{"compound": "MgCu6Si2", "space_group": "P4/mmm", "method": "r2SCAN", "EFG V_zz (Mg) [×10²¹ V/m²]": -0.32, "asymmetry parameter η of the Mg EFG tensor": 0.00, "Mg quadrupolar coupling magnitude [MHz]": 1.56, "highest zero-field quadrupole resonance frequency of the Mg nuclei [MHz]": 0.468, "EFG V_zz (Si) [×10²¹ V/m²]": 0.18, "asymmetry parameter η of the Si EFG tensor": 0.00}
{"compound": "MgCo6AsP3", "space_group": "Amm2", "method": "r2SCAN", "EFG V_zz (Mg) [×10²¹ V/m²]": 0.45, "asymmetry parameter η of the Mg EFG tensor": 0.56, "Mg quadrupolar coupling magnitude [MHz]": 2.18, "highest zero-field quadrupole resonance frequency of the Mg nuclei [MHz]": 0.619, "EFG V_zz (As) [×10²¹ V/m²]": -8.28, "asymmetry parameter η of the As EFG tensor": 0.57}
{"compound": "CaSc3Fe", "space_group": "Pm-3m", "method": "r2SCAN", "EFG V_zz (Ca) [×10²¹ V/m²]": 0.00, "EFG V_zz (Sc) [×10²¹ V/m²]": -5.29, "asymmetry parameter η of the Sc EFG tensor": 0.00, "Sc quadrupolar coupling magnitude [MHz]": 28.2, "highest zero-field quadrupole resonance frequency of the Sc nuclei [MHz]": 6.03, "EFG V_zz (Fe) [×10²¹ V/m²]": 0.00}
{"compound": "strontium calcium niobium oxide Sr₂CaNbO₆", "space_group": "P2₁/c, no. 14", "method": "r2SCAN", "EFG V_zz (Sr) [×10²¹ V/m²]": -3.93, "asymmetry parameter η of the Sr EFG tensor": 0.20, "Sr quadrupolar coupling magnitude [MHz]": 29.0, "highest zero-field quadrupole resonance frequency of the Sr nuclei [MHz]": 4.82, "EFG V_zz (Ca) [×10²¹ V/m²]": -1.24, "asymmetry parameter η of the Ca EFG tensor": 0.66}
{"compound": "Sr-Pd-In compound Sr₂PdIn₆", "space_group": "P3̄m1, no. 164", "method": "r2SCAN", "EFG V_zz (Sr) [×10²¹ V/m²]": 2.10, "asymmetry parameter η of the Sr EFG tensor": 0.00, "Sr quadrupolar coupling magnitude [MHz]": 15.5, "highest zero-field quadrupole resonance frequency of the Sr nuclei [MHz]": 2.58, "EFG V_zz (In) [×10²¹ V/m²]": -6.10, "asymmetry parameter η of the In EFG tensor": 0.57}
{"compound": "C₅H₆MnN₂O₆", "space_group": "P2₁/c, no. 14", "method": "r²SCAN+U+rVV10", "EFG V_zz (Mn) [×10²¹ V/m²]": 3.52, "asymmetry parameter η of the Mn EFG tensor": 0.47, "Mn quadrupolar coupling magnitude [MHz]": 28.0, "highest zero-field quadrupole resonance frequency of the Mn nuclei [MHz]": 8.09}
{"compound": "AgAsP2Se6", "space_group": "R-3", "method": "r²SCAN+rVV10", "EFG V_zz (Ag) [×10²¹ V/m²]": -1.71, "asymmetry parameter η of the Ag EFG tensor": 0.00, "EFG V_zz (As) [×10²¹ V/m²]": 1.24, "asymmetry parameter η of the As EFG tensor": 0.00, "As quadrupolar coupling magnitude [MHz]": 9.35, "highest zero-field quadrupole resonance frequency of the As nuclei [MHz]": 4.67}
{"compound": "lithium lanthanum magnesium germanide LiLaMg₂Ge₂", "space_group": "P3̄m1, no. 164", "method": "r2SCAN", "EFG V_zz (Li) [×10²¹ V/m²]": -0.04, "EFG V_zz (La) [×10²¹ V/m²]": -0.74, "asymmetry parameter η of the La EFG tensor": 0.00, "La quadrupolar coupling magnitude [MHz]": 3.69, "highest zero-field quadrupole resonance frequency of the La nuclei [MHz]": 0.791, "EFG V_zz (Mg) [×10²¹ V/m²]": 0.57}
{"compound": "LaPO4", "space_group": "P6222", "method": "r2SCAN", "EFG V_zz (La) [×10²¹ V/m²]": -14.4, "asymmetry parameter η of the La EFG tensor": 0.51, "La quadrupolar coupling magnitude [MHz]": 71.9, "highest zero-field quadrupole resonance frequency of the La nuclei [MHz]": 15.0, "EFG V_zz (P) [×10²¹ V/m²]": -0.74, "asymmetry parameter η of the P EFG tensor": 0.10}
{"compound": "K-Zn-Tl compound K₈ZnTl₁₀", "space_group": "P4/nnc, no. 126", "method": "r2SCAN", "EFG V_zz (K) [×10²¹ V/m²]": 2.19, "asymmetry parameter η of the K EFG tensor": 0.59, "K quadrupolar coupling magnitude [MHz]": 3.19, "highest zero-field quadrupole resonance frequency of the K nuclei [MHz]": 1.68, "EFG V_zz (Zn) [×10²¹ V/m²]": 0.006, "asymmetry parameter η of the Zn EFG tensor": 0.00}
{"compound": "MnC2O4·3H2O", "space_group": "Pcca", "method": "r²SCAN+U+rVV10", "EFG V_zz (Mn) [×10²¹ V/m²]": -0.40, "asymmetry parameter η of the Mn EFG tensor": 0.58, "Mn quadrupolar coupling magnitude [MHz]": 3.23, "highest zero-field quadrupole resonance frequency of the Mn nuclei [MHz]": 0.915, "EFG V_zz (C) [×10²¹ V/m²]": 3.87, "asymmetry parameter η of the C EFG tensor": 0.30}
{"compound": "Y₂NiRhB₂N₂", "space_group": "P4̄m2, no. 115", "method": "r2SCAN", "EFG V_zz (N) [×10²¹ V/m²]": -0.70, "asymmetry parameter η of the N EFG tensor": 0.48, "N quadrupolar coupling magnitude [MHz]": 0.347, "highest zero-field quadrupole resonance frequency of the N nuclei [MHz]": 0.302}
{"compound": "Li-Zn-Sn compound Li₃Zn₂Sn₄", "space_group": "P6₃/mmc, no. 194", "method": "r2SCAN", "EFG V_zz (Zn) [×10²¹ V/m²]": 2.21, "asymmetry parameter η of the Zn EFG tensor": 0.00, "Zn quadrupolar coupling magnitude [MHz]": 6.52, "highest zero-field quadrupole resonance frequency of the Zn nuclei [MHz]": 1.95}
{"compound": "ScCu2Au", "space_group": "I4/mmm", "method": "r2SCAN", "EFG V_zz (Sc) [×10²¹ V/m²]": 3.05, "asymmetry parameter η of the Sc EFG tensor": 0.00, "Sc quadrupolar coupling magnitude [MHz]": 16.2, "highest zero-field quadrupole resonance frequency of the Sc nuclei [MHz]": 3.48, "EFG V_zz (Cu) [×10²¹ V/m²]": -1.99, "asymmetry parameter η of the Cu EFG tensor": 0.00}
{"compound": "BaZnB2O5", "space_group": "C2", "method": "r2SCAN", "EFG V_zz (Ba) [×10²¹ V/m²]": -8.19, "asymmetry parameter η of the Ba EFG tensor": 0.42, "Ba quadrupolar coupling magnitude [MHz]": 46.7, "highest zero-field quadrupole resonance frequency of the Ba nuclei [MHz]": 24.0, "EFG V_zz (Zn) [×10²¹ V/m²]": 10.4, "asymmetry parameter η of the Zn EFG tensor": 0.04}
{"compound": "K3VO(CO3)(O2)2", "space_group": "Cm", "method": "r2SCAN", "EFG V_zz (V) [×10²¹ V/m²]": 4.92, "asymmetry parameter η of the V EFG tensor": 0.53, "V quadrupolar coupling magnitude [MHz]": 6.19, "highest zero-field quadrupole resonance frequency of the V nuclei [MHz]": 1.29, "EFG V_zz (C) [×10²¹ V/m²]": 2.88, "asymmetry parameter η of the C EFG tensor": 0.41}